AuCu3, (111) slab, with a thickness of about 11 Å | PBE+D3 | DOS within ~0.2 eV of E_F: 0.362 states/eV per atom
MnTiSe3 (#1), neutral vacancy on the titanium sublattice, supercell size: 30 atoms | r2SCAN+rVV10 | DOS within ~0.4 eV of E_F: 0.363 states/eV per atom | near-E_F spin polarization: -4.67 % | net spin magnetisation per cell: 0.877 μ_B | maximum site-projected spin moment: 3.961 μ_B